Computed values

Compound  Space group  Case  Theory  Remark  Result
Ti2ZrHfO8  C222  -  hybrid DFT (HSE06)  -  computed bandgap energy 3.7 eV
Ga5InN6  Cm  -  WC  -  computed bandgap energy 1.2 eV
NiCuAl3  I4mm  -  PET-OMat-S (machine-learned potential)  -  wavenumber of the lowest-lying optical phonon at the Brillouin zone centre (negative if imaginary) 87.48 1/cm
ScLuLa2O6  Pm  -  DFT (PBEsol)  doubtful  orientationally averaged effective hole mass (harmonic average) 2.109 m₀
LuTaO4 (lutetium orthotantalate)  P2/c  +1.5% uniaxial strain along [100]  HSE06@PBE  -  computed bandgap energy 6.3 eV
ordered Nb0.5Ta0.5N  P-6m2  -  MS2  -  volume per atom 11 Å3/atom
EuZnAlP2  P21/m  -  SevenNet-0 (machine-learned potential)  -  wavenumber of the lowest-lying optical phonon at the Brillouin zone centre (negative if imaginary) 61.72 1/cm
MoV2TaCN3  P3m1  -  DFT (PBE)  -  enthalpy of formation -0.7 eV per atom
CrLiPBr  P3m1  -  DFT (PBEsol)  -  total magnetic moment per atom 0.8 μ_B/atom
Al4NiRhRu2  R-3m  -  PW91  -  enthalpy of formation -0.8 eV per atom
WNb2O6  P42/mnm  -  DFT (r2SCAN)  -  volume per atom 12 Å3/atom
ZnCaCd2Mg2S6  Cm  -  DFT (LDA)  -  conduction-band effective mass 0.20 m₀